r²SCAN gives interstitial P in zinc-blende AlAs (F-43m) (remark: the guest may have taken a host atom's site) a distance between P and its nearest neighbor Al in the +3 charge state of 2.43 angstrom.
HSE06-D3(BJ)//r2SCAN+rVV10 gives the reaction O-W(NtBu)2(NMe2)* + H2S → O-W(NtBu)2(SH)* + HNMe2 (co-reactant's ligand exchange; following O-H* + W(NtBu)2(NMe2)2 → O-W(NtBu)2(NMe2)* + HNMe2; the grafted W is bonded to one O of the surface) on α-cristobalite SiO2(101) with a single-silanol surface concentration of 4.9 × 10¹⁴ cm⁻² (cell area 1.63 nm²) a slab LUMO energy relative to vacuum after the reaction step (any gaseous product removed) of -2.05 eV.
HSE06 on r2SCAN geometries gives a Ga atom (bonded to 4 O; 3.91 Å from the defect) at interstitial H (charge -1; as a hydroxyl; nearest metals Ga at 2.4 Å, Ga at 2.5 Å, Zn at 2.8 Å, Ga at 2.8 Å and Zn at 3.3 Å) in amorphous Ga-Zn oxide (Ga:Zn = 1:2) (remark: such values missed their lab check; a learned potential made the glass; it may ionize in a larger cell; metals trap two of the electrons, and in HSE06 such forms are almost never as stable as charge +1; includes a lasting rearrangement of the glass) a ⁷¹Ga quadrupolar coupling constant C_Q of 11.7 MHz.
r²SCAN gives tungsten at the indium position (W_In) in wurtzite indium mononitride (net charge +3 e) a W self-force constant along the softest principal axis of 42.9 eV/Å², a middle eigenvalue of the on-site force-constant matrix of W of 43.8 eV/Å² and an on-site spring constant k_max of tungsten in the direction of greatest stiffness of 43.8 eV/Å².
r²SCAN predicts that carbon at the oxygen position (C_O) in A-lanthanum sesquioxide (net magnetization 2 μB (q = 0), 1 μB (q = -1)) (remark: the host also self-traps holes; from an extrapolated curve; such barriers missed their lab check, and real ones can be far lower) has a hole capture barrier Eb (classical, CCD, initial charge state q = -1) of 0.97 eV.
rev-vdW-DF2//r2SCAN+rVV10 predicts that MoO2Cl2 adsorbed on GaAs(110), with one OH on each top Ga and one H on each top As (coverage 0.74 per nm², intact) (remark: not checked against measurements; the surface is metastable, as it has a lower form; at best metastable, as a reacted form is lower in r2SCAN+rVV10) has a ΔE_ads (negative means binding) of -1.10 eV.
r2SCAN ΔSCF on HSE06 geometries gives an Al atom (bonded to 4 N at 1.87 to 1.93 Å; 2.0 Å from the defect's centre; 3.1 Å into the Al0.25Ga0.75N from the interface at the N face (000-1) of Al0.25Ga0.75N) at interstitial H (charge +1; 5.1 Å into the Al0.25Ga0.75N from the interface at the N face (000-1) of Al0.25Ga0.75N) in a stack of Al0.25Ga0.75N capped with Si3N4 on its polar surfaces (remark: atoms' shifts narrowly missed their lab check; one small model of the interface; the frozen core made Al's shifts 12% off in test molecules) an EB(Al 2p, with defect) − EB(Al 2p, same atom without defect) of 0.42 eV.
DD-RSH-CAM gives interstitial phosphorus (P_i) in luzonite Ga0.75Al0.25As (ordered alloy) (remark: a lower state may be missing; a charge may not be stable; this method missed its lab check on levels) a zero-phonon line (ZPL) for electron capture at q = +1 of 0.99 eV.
r2SCAN+rVV10 gives the removal of one surface atom as Rh(g) on Rh(100) surface carrying 3.5 adsorbed nitrogen atoms per nm², with no termination before adsorption (1.15 nm² supercell) (remark: not checked against measurements; an upper bound; its electronic state is in doubt) a removal energy at the easiest site found, with any ligands taken from the surface of 6.31 eV.
r2SCAN+rVV10 predicts that HfO2:Ba (Pca2₁, 6.25% cation-site substitution, 3.12% of O sites vacant for charge balance) ((111)-oriented film at +2% epitaxial strain, biaxial, one Hf30Ba2O62 special quasirandom structure, uniform switching through the Pbcm phase, oxygen ions passing through the cation planes) (remark: this method missed its lab check; real films switch at far lower fields) has a forward-switching intrinsic Ec, from the steepest gradient of the energy–polarization path of 16.1 MV/cm and an intrinsic coercive field for backward switching, from the steepest slope of the energy path of 16.5 MV/cm.
r²SCAN predicts that an O atom (bonded to 1 In and 2 Ga; 3.62 Å from the defect) at an O vacancy (charge 0; the missing O was bonded to 1 In and 2 Ga; nearest metals Ga at 1.6 Å, Ga at 1.6 Å, In at 2.3 Å, Ga at 3.5 Å and Ga at 3.8 Å) in amorphous In-Ga-Zn-O (In:Ga:Zn = 2:3:1) (remark: such values missed their lab check; a learned potential made the glass) has an electric quadrupole coupling constant C_Q of the O-17 nucleus of 4.86 MHz and an electric field gradient asymmetry parameter of 0.54.
optB88-vdW//rev-vdW-DF2 gives the reaction N2H4* → 2 NH2* on Ru(0001) precovered with 2.0 tmm per nm² (1.02 nm² cell, tmm: trimethylenemethane) (remark: the same calculation in rev-vdW-DF2 missed its lab check on clean surfaces' barriers) a reaction barrier measured from the adsorbed reactant of 0.25 eV, a reverse activation barrier from the separately adsorbed products of 2.11 eV and a TS energy shift, covered minus clean surface, gas-referenced of 0.37 eV.
PBEsol on HSE06 geometries predicts that F on O's site next to Ti on Hf's site in HfO2 (Pca21) (charge 0, spin 1/2, on the O site with 3 Hf at a mean 2.10 Å, about C1 symmetry, nucleus: O with 1 Ti at 2.09 Å and 3 Hf at 2.11 to 2.22 Å, 2.09 Å from the atom with the most spin) (remark: the electron may be partly the host's own) has a ¹⁷O hyperfine coupling (Axx + Ayy + Azz)/3 of 2.58 MHz, an A_dip(¹⁷O) (A∥ = A_iso + 2A_dip) of -3.35 MHz, a nuclear quadrupole coupling constant of ¹⁷O of -0.62 MHz and a N↑ − N↓ in the atom's Voronoi cell of 0.026 electrons.
r²SCAN gives an ordered alloy with S substituting for 1 of 16 Ge atoms in Ge (germanium) (Fd-3m) (electrically neutral F-43m cell of Ge15S, shear loading along [11-2] on (111), fully relaxed apart from the imposed shear) a strain perpendicular to the slip plane at a shear strain of 21% of 0.9 %, a strain perpendicular to the slip plane at a shear strain of 24.5% of 0.9 %, a strain perpendicular to the slip plane at a shear strain of 26.2% of 0.8 %, a strain perpendicular to the slip plane at a shear strain of 28% of 0.6 %, a strain perpendicular to the slip plane at a shear strain of 29.8% of 0.5 % and a strain perpendicular to the slip plane at a shear strain of 31.5% of 0.3 %.
RPBE//r2SCAN+rVV10 gives the etch step (*Si)(*SiH)2Si• + Br2(g) → (*Si)(*SiH)2SiBr + Br(g) (the dangling bond taking Br from Br2) on (110)-oriented silicon in which every top surface atom carries one H atom (cell area 1.25 nm²) (remark: not checked against measurements) an E_des of the gaseous product of 0.27 eV.
rev-vdW-DF2 with HSE06 band edges predicts that interstitial titanium (Ti_i) in ZrSiO4 (zirconium(IV) silicate) (I4_1/amd) (each chemical potential set to the energy per atom of the pure element) (remark: a lower state may be missing; an unsure finite-size correction; not checked against measurements) has a formation energy with the Fermi level at midgap of 1.28 eV and a most stable charge state with the Fermi level at midgap of 3 e.
r2SCAN+rVV10 predicts that polar orthorhombic (Pca21) HfO2 with Gd on 6.25% of the cation sites and compensating vacancies on 1.56% of the O sites ((001) film at 0% biaxial strain, one quasi-random Hf30Gd2O63 cell, uniform polarization reversal through the tetragonal structure) (remark: not checked against measurements) has a polarization switching barrier of 73.8 meV per formula unit, an energy of the switched state referenced to the as-built state, dopants staying on the same sites of 23.9 meV per formula unit and a c-axis spontaneous polarization, half the polarization change on switching of 49.0 μC/cm2.
r2SCAN ΔSCF on r2SCAN+rVV10 geometries gives a C atom (in C5H7O2, which has no bond to the surface; bonded to 3 H and C; one of 2 alike) of reacted acetylacetone (enol) (split into C5H7O2 (with no bond to the surface) and H (on N)) on GaN(10-10) with one NH2 on each surface Ga atom and one H on each surface N atom (surface concentration Γ = 1.01 nm⁻²) (remark: not checked against measurements; other products may be lower) a C 1s BE shift relative to the free Hacac molecule (C bonded to 3 H and C), 2-atom average of -1.72 eV, an initial-state part of the C 1s shift (relative to C bonded to 3 H and C in gaseous Hacac, a mean over 2 such atoms) of -0.54 eV and a final-state (screening) part of the C 1s shift (relative to C bonded to 3 H and C in gaseous Hacac, a mean over 2 such atoms) of -1.18 eV.
r²SCAN predicts that an In atom (bonded to 6 O; 2.61 Å from the defect) at interstitial H (charge -1; as a hydroxyl; nearest metals Ga at 2.5 Å, In at 2.6 Å, Ga at 2.8 Å, In at 2.9 Å and Ga at 2.9 Å) in amorphous indium gallium oxide with an atomic In:Ga ratio of 1:2 (remark: not checked against measurements; a learned potential made the glass; metals trap two of the electrons, and in HSE06 such forms are almost never as stable as charge +1; includes a lasting rearrangement of the glass; without the cell's charged background, about 0.2 eV higher per unit of positive charge; with the core hole its sign may differ) has an In 1s BE shift (initial state only) vs. mean In BE of the defect-free film of -0.20 eV and an In 1s binding energy shift in the initial-state approximation, relative to the same atom without the defect of -0.28 eV.
rev-vdW-DF2 gives CH3Br adsorbed on Si-terminated HfSi(210) (axes b < c < a) an adsorption zero-point energy difference, adsorbed minus free state of 0.02 eV, a net Bader charge of the adsorbate of -0.05 e, an adsorption-induced work function change at a coverage of one adsorbate per 1.07 nm² of -0.64 eV and a top harmonic vibrational frequency of the adsorbed species of 3104 cm-1.
r2SCAN+rVV10 gives an O atom (in C3H7O; bonded to C, and to Ti of the surface) of the adsorbed product of the step Ti(OiPr)4 → Ti(OiPr)3* + OiPr* on bare anatase TiO2(101) (coverage 0.86 per nm²) (remark: the product may have lower forms) a length of the O–C bond of 1.42 angstrom, an O–Ti(surf) bond length of 1.79 angstrom and a perpendicular height above the outermost heavy atom of the adsorbate-free substrate of 1.3 angstrom.
r²SCAN gives Si substituting for Mo at the coincidence interface of tetragonal MoSi2(110) with β-Si3N4(0001) (one antisite atom per 0.53 nm², matched at 3:1 surface cells, rotated by 29.9°, Si3N4 strained by 3.1% and 2.8%) (remark: not checked against measurements; an idealized interface, with no sites tried inside the Si3N4; the two sides sheared, so it depends on the coverage) a ΔE_seg for the lowest-energy segregation site, bulk MoSi2 substitutional reference (negative = attractive) of -4.42 eV.
r2SCAN + transition-state theory with a kT/h prefactor gives Si_2O≡Si dangling bond near the Si(001)/Al2O3 interface (0.6 Å into the Si from interface 2, the lower (001) face of Si against Al2O3, total charge 0, reaction: Si-H + H′2 → Si-H′ + HH′) (remark: one path at one site in one model; the same calculation in HSE06 missed its lab check) a log10 of the ZPE-corrected forward rate constant in s⁻¹ at 125 °C of -11.5, a log10 of the ZPE-corrected forward rate constant in s⁻¹ at 400 °C of -1.3, a base-10 logarithm of the reverse rate constant (s⁻¹) including zero-point energy at 125 °C of -11.4 and a base-10 logarithm of the reverse rate constant (s⁻¹) including zero-point energy at 400 °C of -1.2.
HSE06 ΔSCF gives an O atom (bonded to 1 Ga at 1.91 Å, 1 Zn at 1.94 Å and 1 In at 2.24 Å; 3.0 Å from the defect's centre; 2.6 Å into the amorphous In3GaZn2O8 from the interface) at an O vacancy with added N (charge +1; 0.1 Å into the amorphous In3GaZn2O8 from the interface) in a stack of non-crystalline Al2O3 layer over a non-crystalline In3GaZn2O8 underlayer (remark: atoms' shifts narrowly missed their lab check; one small model of the interface) an O 1s core-electron binding energy shift (ΔCEBE), zeroed at the interior average of the amorphous In3GaZn2O8 film without the defect of 0.32 eV.
DD-r2SCAN gives a scandium–vacancy defect pair (Sc_Si–V_C) in 4H-carborundum (at the h site of C and the k site of Si, spin moment 0 μB in charge state +1 and 1 μB in charge state 0) a (+1/0) thermodynamic transition level above the valence band edge of 1.63 eV and a (+1/0) thermodynamic transition level below the conduction band edge of 1.87 eV.
HSE predicts that a zinc–lithium defect pair (Zn_Ga–Li_i) in beta-gallium sesquioxide (ground-state configuration in each charge state) (remark: the supercell may bias an open shell's anisotropy; not checked against measurements) has a biaxial strain coefficient of the formation energy ((001) plane, tensile strain positive) in charge state +1, Fermi energy at the valence-band maximum of -246 meV/% and a formation energy change per unit tensile strain under [100] uniaxial stress, q = +1, EF at the valence band maximum of -142 meV/%.
r2SCAN ΔSCF gives S on As's site next to interstitial H in CuAu-I ordered InGaAs2 (P-4m2) (In and Ga in alternate (001) planes (the real alloy is mostly random), charge 0, atom: S with 1 Ga at 2.36 Å and 2 In at 2.57 Å, part of the defect) (remark: such values missed their lab check, which had only other elements; one k-point can split like atoms by about 0.3 eV) a S 2p core-level binding energy shift relative to substitutional S on the As site in charge state +1 of -0.71 eV, an initial-state S 2p binding-energy shift with respect to the S_As defect with charge +1 of -0.84 eV and a final-state relaxation contribution to the S 2p BE shift (reference: S on the As sublattice at charge +1) of 0.13 eV.
HSE06 on r2SCAN geometries gives an O atom (bonded to 3 In; to 3 In and 1 Zn without the defect; 3.94 Å from the defect) at an O vacancy (charge +2; the missing O was bonded to 3 In and 1 Zn; nearest metals Zn at 2.1 Å, In at 2.4 Å, In at 2.5 Å, In at 3.0 Å and Zn at 3.7 Å) in amorphous indium zinc oxide with an atomic In:Zn ratio of 2:1 (remark: such values missed their lab check; a learned potential made the glass; includes a lasting rearrangement of the glass) an electric quadrupole coupling constant C_Q of the O-17 nucleus of 4.67 MHz.
optB86b-vdW on r2SCAN geometries predicts that Sn on Nb's site in Nb2N (P-31m) (remark: not checked against measurements) has a defect formation energy of dissolved Sn, chemical potentials fixed by bulk Sn and bulk Nb of 3.16 eV.
r2SCAN+rVV10//rev-vdW-DF2 gives the reaction Ni(CH2CHCH2)(Cp)* → Ni(cyclo[CCHCHCHCH])(CH2CHCH2)* + H* on Ni-terminated δ-Ni2Si(100) (axes b < a < c) precovered with 13.4 Si per nm² (supercell area of 1.05 nm²) (remark: the same calculation in rev-vdW-DF2 missed its lab check on clean surfaces' barriers; the surface itself rearranges; DFT didn't follow the whole path; it binds differently on the clean surface) a TS energy shift, covered minus clean surface, gas-referenced of 0.68 eV.
HSE06 on r2SCAN+rVV10 geometries gives O-deficient orthorhombic Pca2_1 Hf0.5Zr0.5O2 with uncompensated vacancies on 3.12% of the O sites (film orientation (111), 0% biaxial strain, single quasi-random Hf16Zr16O62 supercell, lowest unconstrained path located for switching 32 formula units) (remark: not checked against measurements; a path that begins at a vacancy wasn't tried) a polarization switching barrier of 63.7 meV per formula unit.
RPBE predicts that a Si dangling bond (backed by three Si) near the interface of SiO2 on Si(001) (model 3) (0.8 Å into the Si from interface 2, total charge 0, reaction: Si• + HCl → Si-Cl + H) (remark: one path at one site in one model; the released atom ends up bonded, not free; may include a change elsewhere in the stack; not checked against measurements) has an energy at the top of the minimum-energy path relative to the unreacted neutral dangling bond and isolated HCl of 2.12 eV and an EFS relative to neutral DB + HCl(g) of 1.10 eV.